DFT (PBE) run on Pb4SeTe5Zn2 (#6), +1% uniaxial strain along [100] finished: strain energy = 0.077 meV/atom, uniaxial normal stress (compression negative) = 0.109 GPa
PET-OMAD-S (machine-learned potential) run on LaN4Y3 (#65), +1% biaxial strain in the (001) plane finished: strain energy = 3.214 meV/atom, average in-plane stress (tensile positive) = 3.287 GPa